First-principles data

OZn, substitutional Pt impurity at the Zn site, charge +2, spin 1, about C3v symmetry, nucleus: O with 1 Pt at 2.01 Å and 3 Zn at 2.02 to 2.07 Å, 2.01 Å from the atom with the most spin, mean of 3 alike; r2SCAN on HSE06 geometries (remark: the ground state is unsure); ¹⁷O quadrupole coupling constant -5.25 MHz; net unpaired spin inside the atomic Voronoi polyhedron 0.269 electrons
quartz (O2Si) (space group P3221), Al–As defect pair (Al_Si–As_Si), charge +1, spin 1/2, about C1 symmetry, nucleus: O with 1 Si at 1.60 Å and 1 Al at 1.68 Å, 2.77 Å from the atom with the most spin; r2SCAN on HSE06 geometries (remark: HSE06, which gave the structure, may spread the hole too far); ¹⁷O quadrupole coupling constant -2.73 MHz; net unpaired spin inside the atomic Voronoi polyhedron 0.114 electrons
InGaZnO4 (space group P2/m), W on In's site next to a vacancy of Zn, Ga and Zn ordered in rows, charge +2, spin 1/2, on the In site with 6 O at a mean 2.19 Å, about C1 symmetry, nucleus: O with 1 Zn at 1.99 Å and 3 In at 2.16 to 2.18 Å, 2.92 Å from the atom with the most spin; r2SCAN on HSE06 geometries (remark: not fully relaxed); ¹⁷O quadrupole coupling constant -0.65 MHz; net unpaired spin inside the atomic Voronoi polyhedron 0.028 electrons
monoclinic HfO2, substitutional Si impurity at the Hf site, charge -1, spin 1/2, about C1 symmetry, nucleus: O with 3 Hf at 2.07 to 2.15 Å, 2.66 Å from the atom with the most spin; r2SCAN on HSE06 geometries; ¹⁷O quadrupole coupling constant 0.88 MHz; net unpaired spin inside the atomic Voronoi polyhedron 0.038 electrons
alpha-Al2O3 (space group R-3c), Ge on Al's site next to a vacancy of O, charge 0, spin 1/2, about C1 symmetry, nucleus: O with 3 Al at 1.84 to 1.97 Å and 1 Ge at 1.95 Å, 1.95 Å from the atom with the most spin; DD-PBE0 on HSE06 geometries (remark: the sign means little, as η is near 1); ¹⁷O quadrupole coupling constant 2.32 MHz
m-O2Zr, C interstitial defect, charge -1, spin 1/2, about C1 symmetry, nucleus: O with 3 Zr at 2.04 to 2.16 Å, 2.67 Å from the atom with the most spin; r2SCAN on HSE06 geometries (remark: this charge is never the stable one); ¹⁷O quadrupole coupling constant 0.70 MHz; net unpaired spin inside the atomic Voronoi polyhedron 0.034 electrons
HfSiO4 (space group I41/amd), N on O's site next to a vacancy of O, charge +2, spin 1/2, about Cs symmetry, nucleus: O with 1 Si at 1.63 Å and 2 Hf at 2.14 to 2.19 Å, 2.95 Å from the atom with the most spin, mean of 2 alike; r2SCAN on HSE06 geometries (remark: the sign means little, as η is near 1); ¹⁷O quadrupole coupling constant -2.49 MHz
monoclinic HfO4Zr (space group Pc), H interstitial defect, polar orthorhombic phase, Hf and Zr in alternate (001) planes, charge 0, spin 1/2, about C1 symmetry, nucleus: O with 2 Hf at 2.12 to 2.27 Å and 2 Zr at 2.14 to 2.22 Å, 2.22 Å from the atom with the most spin; PBEsol on HSE06 geometries (remark: this charge is never the stable one; the sign means little, as η is near 1); ¹⁷O quadrupole coupling constant -1.12 MHz
β-Ga2O3 (space group C2/m), Ge on Ga's site next to a vacancy of Ga, charge 0, spin 1, on the Ga site with 4 O at a mean 1.84 Å and the Ga site with 4 O at a mean 1.84 Å, about C2h symmetry, nucleus: O with 4 Ga at 1.88 to 2.10 Å, 2.74 Å from the atom with the most spin, mean of 4 alike; r2SCAN on HSE06 geometries; ¹⁷O quadrupole coupling constant -2.18 MHz; net unpaired spin inside the atomic Voronoi polyhedron 0.031 electrons
rutile (O2Ti), substitutional Al impurity at the Ti site, charge 0, spin 1/2, about C1 symmetry, nucleus: O with 2 Ti at 1.92 to 1.94 Å and 1 Al at 1.94 Å, 2.7 Å from the atom with the most spin; DFT-HSE06 (remark: the sign means little, as η is near 1); ¹⁷O quadrupole coupling constant 1.93 MHz; EFG asymmetry parameter η 0.99
Si2N2O (space group Cmc21), O on N's site, charge -2, spin 1/2, about C1 symmetry, nucleus: O with 3 Si at 1.75 to 1.88 Å, part of the defect, 1.78 Å from the atom with the most spin; r2SCAN on HSE06 geometries (remark: this charge is never the stable one); ¹⁷O quadrupole coupling constant -2.03 MHz; net unpaired spin inside the atomic Voronoi polyhedron 0.056 electrons
tetragonal O4SiZr (space group I41/amd), substitutional N impurity at the O site, charge 0, spin 1/2, about Cs symmetry, nucleus: O with 1 Si at 1.62 Å and 2 Zr at 2.13 to 2.27 Å, 2.81 Å from the atom with the most spin, mean of 2 alike; r2SCAN on HSE06 geometries (remark: the sign means little, as η is near 1); ¹⁷O quadrupole coupling constant -2.43 MHz
MgO, vacancy on the Mg sublattice, charge -1, spin 1/2, about C4v symmetry, nucleus: O with 6 Mg at 2.08 to 2.15 Å, 2.93 Å from the atom with the most spin, mean of 4 alike; r2SCAN on HSE06 geometries (remark: HSE06, which gave the structure, may spread the hole too far); ¹⁷O quadrupole coupling constant -0.65 MHz; net unpaired spin inside the atomic Voronoi polyhedron 0.032 electrons